Computed values

1. NdInO [P4/nmm]: SevenNet-0 (machine-learned potential) (remark: doubtful: it relaxed to a cell whose proportions differ from the given one's by over 8%) cell volume per atom 22.4 Å^3/atom